Simulation summary

| crystal | symmetry | case | theory | remark | result |
|---|---|---|---|---|---|
| SrGaN (strontium gallium nitride) | P4/nmm | - | HSE06 hybrid DFT | - | calculated band gap 0.00 eV |
| Hf4Co7Ge6 (hafnium cobalt germanide) | Im-3m | point defect Cd_Ge, 1 in every 12 substituted | MS-B86bl | doubtful: it includes the strain energy of another functional's geometry | substitution energy 1.99 eV |
| Hf3ZrSeTe7 | Cm | sheet, 1 layer | HSE06+D3(BJ) | - | ionization energy 4.91 eV |
| Sc5GeS5 | C2/m | - | DFT (PBEsol) | - | energy of formation -1.83 eV/atom |
| Ga7AlTe4Se4 | P3m1 | neutral point defect Se_Ga (site 6 of 7), supercell of 48 atoms | N12 | - | net spin moment of the cell 0.962 μB; largest spin moment on one atom 0.155 μB |
| Cd7HgSe7Te | Cm | neutral point defect V_Se (site 6 of 7), supercell of 32 atoms | r2SCAN meta-GGA | - | calculated widest gap near the Fermi level 1.022 eV; calculated gap between filled and empty levels 1.022 eV |
| TaPd6Cu5 intermetallic | - | film, in (010) orientation,, ~12 Å thick ({110} of the parent tetragonal lattice), outermost Cu replaced by Ni | DFT-LDA | - | density of states within about 0.2 eV of the Fermi level 0.773 states/eV per atom; spin polarisation near the Fermi level -29.86 %; largest spin moment on one atom 0.411 μB |
| TiAlNb2C4 | C2/m | - | HSE06 hybrid DFT | doubtful: it includes the strain energy of another functional's geometry | energy of formation -0.51 eV/atom |